Simulation summary

triclinic ordered In2Si0.5Ge1.5O7 (space group P1, No. 1); MACE-MPA-0+D3(BJ) (machine-learned potential); bulk modulus K: 120 GPa
orthorhombic NiCuZnAl (space group Cmm2, No. 35); r2SCAN; unit-cell parameter a: 4.060 Å; b lattice parameter: 4.069 Å; length of lattice vector c: 5.886 Å; density: 7.330 g/cm3; mean nearest-neighbour distance: 2.479 Å; mean Ni–neighbor distance (8 nearest neighbors): 2.474 Å
tetragonal CaCoMnGe2 (space group I-4m2, No. 119), +0.5% (001) biaxial strain; PET-OMat-S (machine-learned potential); ΔE vs. the undeformed cell: 0.312 meV/atom; mean in-plane normal stress in the tension-positive convention: 0.588 GPa
orthorhombic Na2HgBr4 (space group Cmmm, No. 65); HSE06+BSE; binding energy Eb of the lowest-energy direct exciton: 0.954 eV
C54 titanium disilicide, -0.8% (100) biaxial strain; r2SCAN; computed energy band gap: 0.00 eV; vs lab value: unstrained TiSi2 (face-centred orthorhombic, Fddd): band gap = 0 eV (a metal, no gap)
trigonal VHfMoC3 (space group P-3m1, No. 164); HISS+SOC; electronic density of states near the Fermi level (within about 0.4 eV): 0.310 states/eV per atom
trigonal RbLiSnCl6 (space group P312, No. 149); DD-r²SCANH; computed smallest direct gap: 6.757 eV
rhombohedral YPdCu4 (space group R3m, No. 160); r2SCAN (remark: doubtful: the average over energy may be far from the value at the Fermi level itself, and can even change the other way); electronic density of states near the Fermi level (within about 0.2 eV): 0.526 states/eV per atom